DFT results

We ran r2SCAN+rVV10 on a free-standing 2D crystal of GeSb$_{2}$Se$_{4}$ (space group R3m) (1 layer thick) and found that its mean NN distance is 2.763 Å, its thickness excluding van der Waals radii is 10.50 Å and its lattice parameter along the a axis is 3.964 Å.
When a free-standing 2D crystal of NpI$_{3}$ (space group Cmcm) (3 ML) is calculated with rVV10, the mean NN distance is 3.217 Å, the thickness excluding van der Waals radii is 18.98 Å and the average interlayer spacing is 7.014 Å.
When the (010) facet of NiCoGe$_{2}$ (space group Pmn2$_{1}$) (film 5.3 angstroms in thickness) is calculated with DFT (r2SCAN), the mean NN distance is 2.342 Å, the film thickness (nucleus to nucleus) is 4.497 Å and the min. internuclear distance is 2.333 Å.
When the (10$\bar{1}$0) facet of BiKTe$_{2}$ (space group R$\bar{3}$m) (film 3.9 angstroms in thickness) is calculated with DFT (r2SCAN), the mean NN distance is 3.080 Å, the film thickness (nucleus to nucleus) is 5.784 Å and the min. internuclear distance is 2.766 Å.